First-principles data

Compound	Case	Method	Remark	Result
the aqueous cleavage of the Si-Ge bond of Si(OH)3-GeH3 (a cluster model of SiGe) by HF2⁻ with NH4⁺	3 further explicit waters, etchant at 1 mol/L, its parts already together, associative path	PBE0-D3(BJ)/SMD//B3LYP-D4	this method missed its lab check; the change with temperature is unreliable; ωB97M-V's barriers for Ge and SiGe are far above those from measured etch rates	log10(k_Eyring/s⁻¹) per bond at 80 °C with 1 mol/L pre-associated etchant 4.6
wet-etch step in which aqueous OH⁻ breaks the Ge-O bond of the SiGe oxide model Ge(OH)3-OSiH3	no further explicit waters, etchant at 1 mol/L, associative path	r²SCAN-D4/SMD//B3LYP-D4	this method missed its lab check; the change with temperature is unreliable; with so few waters the barrier may be far off	log10 k (Eyring, per bond, k in s⁻¹, 80 °C, 1 M etchant) 6.4